{"formula": "ordered Mg0.25Zn0.75O", "sg": "No. 8", "case": "substitutional Mn on the Zn site (site 2 of 3), sublattice concentration 1/12", "xc": "revPBE", "net spin moment of the cell [μB]": 5, "largest spin moment on one atom [μB]": 4.450}
{"formula": "cesium iodate", "sg": "No. 160", "case": "substitutional N on the O site, sublattice concentration 1/27", "xc": "r2SCAN+D4", "net spin moment of the cell [μB]": 1, "largest spin moment on one atom [μB]": 0.631}
{"formula": "Pb2RbI5", "sg": "No. 140", "case": "substitutional Se on the I site (4-fold site), doped with 5% selenium", "xc": "PBEsol", "net spin moment of the cell [μB]": 1, "largest spin moment on one atom [μB]": 0.420}
{"formula": "InAl2As2Sb", "sg": "Imm2", "case": "Pb substituting for Al (next to 4 As), 1 in 10", "xc": "r2SCAN", "remark": "doubtful: the moment doesn't fit the electron count, so bands are partly filled on this k-mesh", "net spin moment of the cell [μB]": 0.758, "largest spin moment on one atom [μB]": 0.070}
{"formula": "L10 CuNi", "case": "substitutional Pt on the Cu site, sublattice concentration 1/16", "xc": "PBEsol", "net spin moment of the cell [μB]": 3.689, "largest spin moment on one atom [μB]": 0.220}
{"formula": "AlRhO3", "sg": "No. 194", "case": "substitutional N on the O site (4-fold site), doped with 16.7% nitrogen", "xc": "LAK", "net spin moment of the cell [μB]": 0.959, "largest spin moment on one atom [μB]": 0.564}
{"formula": "Ge3N4", "sg": "I-43d", "case": "neutral N vacancy, 28-atom cell", "xc": "PBE", "remark": "doubtful", "net spin moment of the cell [μB]": 0.926}
{"formula": "CdZnS2", "sg": "Cmc21", "case": "Sb substituting for Cd, under -2% of biaxial strain in the (10-10) plane (on the ordered crystal's own axes), 12.5% Sb", "xc": "PBEsol", "remark": "doubtful", "net spin moment of the cell [μB]": 0.408, "largest spin moment on one atom [μB]": 0.096}
{"formula": "sinoite (disilicon dinitride oxide)", "case": "substitutional Bi on the Si site, doped with 12.5% bismuth", "xc": "PBE", "net spin moment of the cell [μB]": 1, "largest spin moment on one atom [μB]": 0.165}
{"formula": "Fe4SbAs", "sg": "P4mm", "case": "neutral Fe vacancy (next to 4 As, 4 Fe and 1 Sb), 24-atom cell", "xc": "PBEsol", "remark": "doubtful", "net spin moment of the cell [μB]": 28.05}
{"formula": "Rb2O6IBr", "sg": "R3m", "case": "N substituting for O (next to 1 I), 16.7% N", "xc": "r2SCAN+D3(BJ)", "net spin moment of the cell [μB]": 1, "largest spin moment on one atom [μB]": 0.623}
{"formula": "ordered GaSe0.75S0.25", "sg": "No. 156", "case": "substitutional Ge on the Ga site (site 1 of 4), sublattice concentration 1/16", "xc": "LDA", "remark": "doubtful: the moment doesn't fit the electron count, so bands are partly filled on this k-mesh", "net spin moment of the cell [μB]": 0.556, "largest spin moment on one atom [μB]": 0.105}
{"formula": "K2NiF4-type ZrBa2O4", "case": "neutral Ba vacancy defect, 35 atoms/cell", "xc": "PBE", "net spin moment of the cell [μB]": 2, "largest spin moment on one atom [μB]": 0.224}
{"formula": "elpasolite Cs2NaLaCl6", "sg": "Fm-3m", "case": "Ca substituting for Na, 1 in 4", "xc": "revTPSS", "remark": "doubtful: the moment doesn't fit the electron count, so bands are partly filled on this k-mesh", "net spin moment of the cell [μB]": 0.502, "largest spin moment on one atom [μB]": 0.066}
{"formula": "corundum-type indium sulfide", "case": "substitutional Hg on the In site, sublattice concentration 1/12", "xc": "PW91", "remark": "doubtful", "net spin moment of the cell [μB]": 0.000, "largest spin moment on one atom [μB]": 0.000}
{"formula": "MgCdZn4O6", "sg": "P3m1", "case": "neutral Zn vacancy (site 3 of 4), 36-atom cell", "xc": "rVV10", "remark": "doubtful: the moment doesn't fit the electron count, so bands are partly filled on this k-mesh", "net spin moment of the cell [μB]": 1.789, "largest spin moment on one atom [μB]": 0.291}
{"formula": "K2Sb2Al2O7", "sg": "No. 164", "case": "substitutional Si on the Sb site, sublattice concentration 1/4", "xc": "PBE+D3", "net spin moment of the cell [μB]": 1, "largest spin moment on one atom [μB]": 0.985}
{"formula": "delafossite CuRhO2", "sg": "R-3m", "case": "Mn substituting for Rh, 1 in 7", "xc": "LDA+U", "remark": "doubtful", "net spin moment of the cell [μB]": 4}
{"formula": "ordered Ge1.5Si1.5N4", "sg": "No. 9", "case": "substitutional C on the N site (site 5 of 8), sublattice concentration 1/16", "xc": "PBEsol", "net spin moment of the cell [μB]": 1, "largest spin moment on one atom [μB]": 0.370}
{"formula": "Ta2ScLuO8", "sg": "No. 3", "case": "substitutional Mo on the Ta site (site 1 of 2), sublattice concentration 1/4", "xc": "r2SCAN", "net spin moment of the cell [μB]": 1, "largest spin moment on one atom [μB]": 0.827}
{"formula": "Li2TaNbO6", "sg": "R3", "case": "Re substituting for Ta, 1 in 4", "xc": "PBE", "net spin moment of the cell [μB]": 2, "largest spin moment on one atom [μB]": 1.254}
{"formula": "Al3Ga2P3As2", "sg": "No. 8", "case": "neutral Ga vacancy defect (next to 2 As and 2 P), 30 atoms/cell", "xc": "PBEsol", "remark": "doubtful", "net spin moment of the cell [μB]": 0.072, "largest spin moment on one atom [μB]": 0.021}
{"formula": "AlGa5In2Se8", "sg": "No. 156", "case": "substitutional Hg on the Ga site (site 5 of 5), sublattice concentration 1/20", "xc": "HSEsol", "remark": "doubtful", "net spin moment of the cell [μB]": 0.500, "largest spin moment on one atom [μB]": 0.058}
{"formula": "ordered MoS1.5Te0.5", "sg": "No. 156", "case": "neutral Mo vacancy defect (next to 3 S and 3 Te), 24 atoms/cell", "xc": "rev-vdW-DF2", "remark": "doubtful: the moment doesn't fit the electron count, so bands are partly filled on this k-mesh", "net spin moment of the cell [μB]": 0.673, "largest spin moment on one atom [μB]": 0.093}
{"formula": "HfSiC2", "sg": "P3m1", "case": "In substituting for Si (site 3 of 3), 1 in 9", "xc": "MS2", "remark": "doubtful", "net spin moment of the cell [μB]": 0.906}
{"formula": "VScBr6", "sg": "No. 162", "case": "substitutional Ti on the Sc site, sublattice concentration 1/6", "xc": "r2SCAN", "net spin moment of the cell [μB]": 13, "largest spin moment on one atom [μB]": 2.034}
{"formula": "titanium orthosilicate", "sg": "No. 5", "case": "substitutional F on the O site (site 4 of 5), doped with 12.5% fluorine", "xc": "LAK", "net spin moment of the cell [μB]": 1, "largest spin moment on one atom [μB]": 0.484}
{"formula": "iron(III) niobate", "sg": "No. 65", "case": "neutral Fe-on-Nb antisite defect, 36 atoms/cell", "xc": "PBE", "net spin moment of the cell [μB]": 3, "largest spin moment on one atom [μB]": 3.908}
{"formula": "Bi3Te2S", "sg": "No. 164", "case": "substitutional B on the S site, doped with 25% boron", "xc": "PBE+D3(BJ)", "remark": "doubtful", "net spin moment of the cell [μB]": 0.387, "largest spin moment on one atom [μB]": 0.026}
{"formula": "rock salt lead selenide", "case": "neutral Pb vacancy defect, 32 atoms/cell", "xc": "PBEsol", "remark": "doubtful", "net spin moment of the cell [μB]": 0.000}
{"formula": "ordered Al0.5Ga0.5Cl3", "case": "substitutional Hg on the Ga site in a sheet, sublattice concentration 1/4", "xc": "PBEsol", "net spin moment of the cell [μB]": 1, "largest spin moment on one atom [μB]": 0.115}
{"formula": "MgZnO2", "sg": "Pmn21", "case": "Fe substituting for Zn, 1 in 8", "xc": "vdW-DF-C09", "net spin moment of the cell [μB]": 4.076, "largest spin moment on one atom [μB]": 3.568}